Within r²SCAN, the complex formed by lithium substituting for aluminum and germanium substituting for aluminum in wurtzite AlN (#186) (in the q = -1 charge state) is found to have a mean QTAIM charge q(Al) of 2 atoms 3.4 Å from the centre of the defect of 2.41 e, an atoms-in-molecules (AIM) charge of one aluminum atom 3.8 Å from the defect's center of 2.41 e, a mean QTAIM charge q(Al) of 2 atoms 4.1 Å from the centre of the defect of 2.41 e and a mean QTAIM charge q(Al) of 2 atoms 4.4 Å from the centre of the defect of 2.41 e.

A surface Al atom (bonded to 3 O, and to C of the adsorbate; 0.3 Å above the adsorbate-free surface's top heavy atom) beside intact adsorbed CF2 on clean α-Al2O3(0001) slab (θ = 0.73 nm⁻²) was studied in r²SCAN on r²SCAN+rVV10 geometries (remark: at best metastable, as a reacted form is lower), where its Bader charge on Al in the ground state equals 2.45 e and its Al Bader charge (core-hole state, incl. hole charge) equals 2.89 e.